We ran r2SCAN+rVV10 on Fe2B (space group I4/mcm) (+2.4% biaxial strain in the (001) plane, other dimensions held) (remark: doubtful) and found that its energy relative to the unstrained cell is 16.81 meV/atom and its mean in-plane stress, positive in tension is 11.83 GPa.

We ran PET-OMat-S (machine-learned potential) on Pd5V (space group Cmmm, No. 65) (-2.4% biaxial strain in the (100) plane, other dimensions held) and found that its energy relative to the unstrained cell is 21.95 meV/atom and its mean in-plane stress, positive in tension is -10.57 GPa.

When TaZrK2O6 (space group Fm-3m, No. 225) (+2.25% biaxial strain in the (001) plane, other dimensions held) is calculated with SevenNet-l3i5 (machine-learned potential), the energy relative to the unstrained cell is 16.06 meV/atom and the mean in-plane stress, positive in tension is 7.592 GPa.

We ran r2SCAN+D3(BJ) on ZrS3 (zirconium trisulfide) (space group Cmcm, No. 63) (+1% uniaxial strain along [001]) and found that its energy relative to the unstrained cell is 0.907 meV/atom and its uniaxial stress, positive in tension is 1.422 GPa.

We ran PET-OMat-S (machine-learned potential) on Rh4Cr3 (space group I4/mmm, No. 139) (+3% biaxial strain in the (001) plane, other dimensions held) and found that its energy relative to the unstrained cell is 31.19 meV/atom and its mean in-plane stress, positive in tension is 10.54 GPa.

We ran PET-MAD-S 1.6 (machine-learned potential) on ordered In0.75Al0.25Sb (space group P2/m, No. 10) (+3.6% shear strain between [100] and [010]) and found that its energy relative to the unstrained cell is 2.833 meV/atom and its shear stress is 0.950 GPa.

When FeAg2CuO4 (space group P2/m) (+6.75% shear strain between [010] and [001]) is calculated with PET-OMat-S (machine-learned potential) (remark: doubtful: it relaxed to a cell whose proportions differ from the given one's by over 8%), the energy relative to the unstrained cell is 3.343 meV/atom and the shear stress is 1.328 GPa.

When Sn4SO7 (space group R3, No. 146) (+4.5% shear strain between [0001] and [1-100]) is calculated with GGA-PBEsol, the energy relative to the unstrained cell is 5.652 meV/atom and the shear stress is 3.287 GPa.

We ran EAM (force field) on Ni4PdCo2Pt (space group Pmmm, No. 47) (+1% uniaxial strain along [100], other dimensions held) and found that its energy relative to the unstrained cell is 0.822 meV/atom and its uniaxial stress, positive in tension is 2.210 GPa.

When Al4Ni3CoMn8 (space group P-43m, No. 215) (+0.8% uniaxial strain along [110]) is calculated with SevenNet-0 (machine-learned potential), the energy relative to the unstrained cell is 0.114 meV/atom and the uniaxial stress, positive in tension is 0.482 GPa.

When ScY3O6 (space group R-3, No. 148) (+1.5% biaxial strain in the (10-10) plane) is calculated with r²SCAN, the energy relative to the unstrained cell is 4.918 meV/atom and the mean in-plane stress, positive in tension is 3.898 GPa.

When Cu2Ni3Co (space group P3m1, No. 156) (+1.2% uniaxial strain along [11-20]) is calculated with PET-OMat-S (machine-learned potential), the energy relative to the unstrained cell is 1.011 meV/atom and the uniaxial stress, positive in tension is 2.416 GPa.

When ordered PbSnSe0.5S1.5 (space group Cmmm, No. 65) (+0.5% uniaxial strain along [001]) is calculated with r2SCAN+rVV10+SOC, the energy relative to the unstrained cell is 0.135 meV/atom and the uniaxial stress, positive in tension is 0.312 GPa.

When Sc3FeGa3Ge2 (space group P-62m) (-2% biaxial strain in the (10-10) plane) is calculated with SevenNet-l3i5 (machine-learned potential), the energy relative to the unstrained cell is 5.889 meV/atom and the mean in-plane stress, positive in tension is -2.784 GPa.

When RuScHf (space group Pmmm, No. 47) (+0.75% uniaxial strain along [010]) is calculated with MACE-MPA-0 (machine-learned potential), the energy relative to the unstrained cell is 0.433 meV/atom and the uniaxial stress, positive in tension is 0.995 GPa.

When TlCu3Se2 (space group C2/m) (-1.5% biaxial strain in the (001) plane) is calculated with r2SCAN50, the energy relative to the unstrained cell is 1.340 meV/atom and the mean in-plane stress, positive in tension is -0.712 GPa.

When ordered Hf0.25Zr0.75TiGe (space group Amm2, No. 38) (-1.2% biaxial strain in the (010) plane) is calculated with PET-OMat-S (machine-learned potential), the energy relative to the unstrained cell is 4.838 meV/atom and the mean in-plane stress, positive in tension is -3.636 GPa.

We ran r²SCAN on PbO2 (lead dioxide) (space group Pnma, No. 62) (+0.75% biaxial strain in the (010) plane) and found that its energy relative to the unstrained cell is 0.673 meV/atom and its mean in-plane stress, positive in tension is 1.372 GPa.

When chalcopyrite CuBS2 (+1.6% biaxial strain in the (100) plane) is calculated with r²SCAN, the energy relative to the unstrained cell is 4.036 meV/atom and the mean in-plane stress, positive in tension is 2.913 GPa.

When TlSe-type In0.5Ga0.5Te (+3% uniaxial strain along [100], other dimensions held) is calculated with MACE-MPA-0 (machine-learned potential), the energy relative to the unstrained cell is 2.584 meV/atom and the uniaxial stress, positive in tension is 0.837 GPa.

When Ag3PS4 (space group I-42m) (-3% biaxial strain in the (001) plane) is calculated with GGA-PBEsol, the energy relative to the unstrained cell is 6.481 meV/atom and the mean in-plane stress, positive in tension is -1.670 GPa.

When WK4O5 (space group I4, No. 79) (+1% biaxial strain in the (110) plane) is calculated with PBEsol+D3(BJ)-ATM, the energy relative to the unstrained cell is 0.742 meV/atom and the mean in-plane stress, positive in tension is 0.720 GPa.

We ran PET-MAD-S 1.6 (machine-learned potential) on CsHgTlCl6 (space group P312) (+3% uniaxial strain along [11-20], other dimensions held) and found that its energy relative to the unstrained cell is 2.540 meV/atom and its uniaxial stress, positive in tension is 0.736 GPa.

When CuCdGe2As4 (space group I-4) (+2.4% biaxial strain in the (001) plane, other dimensions held) is calculated with r²SCAN, the energy relative to the unstrained cell is 11.27 meV/atom and the mean in-plane stress, positive in tension is 3.120 GPa.